r2SCAN+rVV10 run on simple hexagonal graphite (C), substitutional nitrogen dopant (N_C), substituted fraction x = 1/36 (remark: doubtful) finished: total spin moment per cell = 0.375 μB, largest local magnetic moment (spin contribution) = 0.035 μB
r2SCAN+rVV10 run on MgZn6Se5Te2 [R3m], substitutional iron impurity at the zinc site (Fe_Zn) (site 2 of 6), substituted fraction x = 1/18 finished: total spin moment per cell = 4 μB, largest local magnetic moment (spin contribution) = 3.372 μB
SOGGA11-X run on Mg3Cd3Zn2O8 [Amm2], neutral cadmium vacancy defect (v_Cd) (site 1 of 2), calculated in a cell of 32 atoms (remark: doubtful) finished: total spin moment per cell = 0.500 μB, largest local magnetic moment (spin contribution) = 0.188 μB
rVV10 run on Te2O3F2 [P-1], substitutional phosphorus impurity at the oxygen site (P_O) (site 3 of 3), substituted fraction x = 1/12 finished: total spin moment per cell = 1 μB, largest local magnetic moment (spin contribution) = 0.496 μB